{"formula": "cubic AlIrSi", "sg": "No. 216", "case": "wavelength: 633, thickness: 10", "xc": "PBEsol, from the optical spectrum", "plasma frequency of the conduction electrons [eV]": 7.35}
{"formula": "cubic In2PtNa", "sg": "No. 225", "case": "wavelength: 633, thickness: 10", "xc": "PBE, from the optical spectrum", "plasma frequency of the conduction electrons [eV]": 6.06}
{"formula": "trigonal Al3Cu6Sr2Ba", "sg": "No. 164", "xc": "r²SCAN, from the optical spectrum", "plasma frequency of the conduction electrons [eV]": 5.31}
{"formula": "tetragonal SnZn2Au2", "sg": "No. 139", "xc": "r²SCAN, from the optical spectrum", "plasma frequency of the conduction electrons [eV]": 6.95}
{"formula": "cubic Ru3ScC", "sg": "No. 221", "xc": "r²SCAN, from the optical spectrum", "plasma frequency of the conduction electrons [eV]": 4.39}
{"formula": "trigonal Sn3MgLi2", "sg": "No. 164", "xc": "r²SCAN, from the optical spectrum", "plasma frequency of the conduction electrons [eV]": 9.36}
{"formula": "Li2PdPt", "sg": "R3m", "xc": "r²SCAN, from the optical spectrum", "plasma frequency of the conduction electrons [eV]": 6.58}
{"formula": "hexagonal Be2Zr", "sg": "No. 191", "xc": "r²SCAN+rVV10, from the optical spectrum", "plasma frequency of the conduction electrons [eV]": 4.95}